{"compound": "AlP", "space_group": "F-43m", "system": "interstitial F at the P core of the 30° Shockley partial, Burgers vector 1/6⟨112⟩, line along ⟨110⟩, glide plane (111), core structure: glide set, with its core atoms paired along the line, one defect per 15.5 Å of line", "method": "DFT (r2SCAN)", "F nearest-neighbour distance at the dislocation core (q = -1) [Å]": 1.77, "Löwdin atomic charge of F at the dislocation core (defect charge state -1) [e]": -0.55, "lowest-energy site to core center distance (q = -1) [Å]": 0.1, "percentage excess in Voronoi volume, in the pristine core, at its preferred site in charge state -1 [%]": 4.3}